First-principles data

Q: What does HSE06 give for KZrPO₅ (space group C2/c, No. 15)?
A: The theoretical smallest direct gap is 5.647 eV.

Q: What does LDA give for SrAg₂PtGe (space group I4mm, No. 107)?
A: The volume is 20 Å³ per atom.

Q: What does HSE06+D3 give for 1T-PtS₂?
A: The lattice constant a is 3.534 Å, the lattice constant c is 5.120 Å, the density is 7.770 g/cm³, the mean distance to the nearest neighbour is 2.371 Å, the shortest distance from S to its first shell of neighbours is 2.371 Å and the longest distance from S to its first shell of neighbours is 2.371 Å.
In the lab, it shows a = 3.54, c = 5.02 Å (CdI2 type (C6)) and a density of 7.66 g/cm³ (298 K).

Task: estimate the LDA result for In₂CdF₄ (space group I4/mmm, No. 139) (+1.2% equibiaxial strain in (001)) (remark: without LO-TO splitting).
Answer: top optical phonon 375 cm⁻¹

Q: What does LDA give for Mg₃Cu₄S₅Se₂ (space group R3m, No. 160)?
A: The density of states within about 0.4 eV of the Fermi level is 0.717 states/eV per atom.

Q: What does HSEsol give for TiTa₂SiC₄ (space group P3m1, No. 156)?
A: The density of states within about 0.2 eV of the Fermi level is 0.171 states/eV per atom, the shear modulus (Hill average) is 87.96 GPa, the Young's modulus (Hill average) is 232.4 GPa, the elastic constant C11 is 364.3 GPa, the elastic constant C12 is 140.1 GPa and the elastic constant C13 is 141.0 GPa.

Task: estimate the PBEsol result for La2VNiO6 (space group R-3) (remark: not the ground state).
Answer: energy of formation -2.7 eV per atom

Q: What does rVV10 give for GaClBr₂ (space group P1, No. 1)?
A: The theoretical band gap is 2.1 eV.